Computed values

r2SCAN on HSE06 geometries gives the Co_Si defect in 3C-SiC (3C polytype, charge -1, spin 2, about D2d symmetry, nucleus: Si with 4 C at 1.85 to 1.89 Å, 3.08 Å from the atom with the most spin, mean of 8 alike) a local spin population from Voronoi analysis of 0.016 electrons. HSE06 predicts that Ta_Hf-La_Hf in monoclinic HfO2 (P21/c, No. 14) (charge -1, spin 1/2, about C1 symmetry, nucleus: Ta with 7 O at 1.98 to 2.25 Å, part of the defect and with the most spin) has a local spin population from Voronoi analysis of 0.673 electrons, a s contribution to the site's PAW-sphere spin magnetisation of 0.079 electrons, a site-projected net spin of p character (PAW sphere) of 0.001 electrons, an atomic d spin population ρd (PAW sphere) of 0.665 electrons and a f-projected spin magnetization within the atom's PAW sphere of 0.001 electrons.